Simulation summary

Q: What does DD-r2SCAN give for B on C's site next to P on Si's site in 3C-SiC (F-43m) (in its lowest form at each charge) (remark: not checked against measurements)?
A: The relaxation volume in charge state +1 with the Fermi level at the valence band maximum is 2.3 Å³, the defect relaxation volume in charge state +1 at EF = E_CBM is 2.0 Å³, the (dE_f/dε_∥)_min over orientations, (001) biaxial strain, tension positive, q = +1, EF = E_VBM is -68 meV/%, the max. slope of formation energy vs. (001) biaxial tensile strain across orientational variants of the defect, q = +1, EF = VBM is 2 meV/%, the dE_f/dε for uniaxial stress ∥ [110] (ε > 0 in tension, q = +1, EF = E_VBM, min. over orientations) is -43 meV/% and the maximum strain derivative of the defect formation energy over orientations, uniaxial tension along [110], charge state +1, Fermi level at the VBM is 45 meV/%.